| formula | symmetry | case | method | remark | result |
|---|---|---|---|---|---|
| Fe2Pt3MnNi2 | Pmm2 | - | SevenNet-0 (machine-learned potential) | not the ground state | shear modulus (Hill average) 42.96 GPa; Young's modulus (Hill average) 115.3 GPa; Poisson's ratio (Hill average) 0.341; longitudinal speed of sound in a polycrystal 3.620 km/s; transverse speed of sound in a polycrystal 1.777 km/s; elastic Debye temperature 251.0 K |
| WSSe | P-3m1, #164 | +1% uniaxial strain along [11-20] | GFN1-xTB (tight binding) | doubtful | mean electron mass 0.73 electron masses |